Simulation summary

RPBE on r2SCAN geometries predicts that dissolved Pd in Ru2Al3 (space group I4/mmm) (rich limits set by the pure elements or spontaneous vacancies, ignoring other compounds) (remark: the same calculation in r2SCAN missed its lab check; this route is in doubt) has a Ru-rich equilibrium activation enthalpy of diffusion via V_Ru, with its most stable site as the zero of energy of 5.24 eV, an activation energy for Al-vacancy-mediated diffusion at equilibrium under Ru-rich conditions, referenced to the most stable site of 3.26 eV, an activation energy for Ru-vacancy-mediated diffusion at equilibrium under Al-rich conditions, referenced to the most stable site of 3.56 eV and an Al-rich equilibrium activation enthalpy of diffusion via V_Al, with its most stable site as the zero of energy of 7.19 eV.

r2SCAN meta-GGA gives K impurity in RuSi (space group Pm-3m, No. 221) (rich limits set by the pure elements or spontaneous vacancies, ignoring other compounds) (remark: this method missed its lab check; may not be converged with the cell's size; this route is in doubt) a Ru-rich equilibrium activation enthalpy of diffusion via V_Ru, with its most stable site as the zero of energy of 6.25 eV, an activation energy for Si-vacancy-mediated diffusion at equilibrium under Ru-rich conditions, referenced to the most stable site of 2.06 eV, an activation energy for Ru-vacancy-mediated diffusion at equilibrium under Si-rich conditions, referenced to the most stable site of 5.44 eV and a Si-rich equilibrium activation enthalpy of diffusion via V_Si, with its most stable site as the zero of energy of 2.33 eV.